{"compound": "CH3CHI on Ru(0001) with 1.3 dmpd nm⁻² preadsorbed", "system": "1.59 nm² cell, dmpd: 2,4-dimethylpentadienyl", "method": "rev-vdW-DF2", "remark": "this method missed its lab check on clean surfaces; the clean surface's cell may differ in width", "weakening of adsorption relative to the clean surface (positive if weaker) [eV]": -1.37}
{"compound": "monoclinic HfO2", "space_group": "P21/c, monoclinic", "system": "pair made of Ti substituting for Hf and H at an interstitial site (Ti(Hf)–H(i)), net spin 0 μB at charge +1 and 1 μB at charge 0, in a metastable form at charge +1", "method": "DD-r2SCAN", "remark": "such values missed their lab check", "FWHM at 0 K of the luminescence from electron capture by a centre of charge +1 [eV]": 0.60}
{"compound": "GaP", "system": "Hg substituting for Ga (HgGa), charge 0, spin 1/2, about Cs symmetry, nucleus: Hg with 4 P at 2.47 to 2.54 Å, part of the defect, 2.54 Å from the atom with the most spin", "method": "HSE06", "remark": "probably depends on the cell's size; sensitive to the k-mesh; the isotropic part lacks core polarization", "principal ¹⁹⁹Hg hyperfine coupling smallest in magnitude [MHz]": -292, "middle principal ¹⁹⁹Hg hyperfine interaction constant by absolute value [MHz]": -483, "Hg-199 hyperfine principal value with the largest modulus [MHz]": -496}
{"compound": "gas-phase oxidative addition TaHCp2 + H2O → TaH2Cp2(OH)", "method": "ωB97X-D3(BJ)", "remark": "the path may end in a higher isomer of the product", "Hirshfeld charge of the tantalum atom in the product [e]": 0.41}